Computed values

a model fitted to full electron-phonon transport (PBEsol, on bands fitted to HSE06's, with spin-orbit coupling) gives antimony arsenide in P2₁3, cubic (carriers: electrons) (remark: not converged) a best power factor with electrons, as a mean over directions, by a model fitted to full matrix elements of 29 μW/(cm K²).
DFT-HSE06 predicts that ScInS₂ in R3̄m, rhombohedral has a net magnetic moment of 0.00 μB/atom.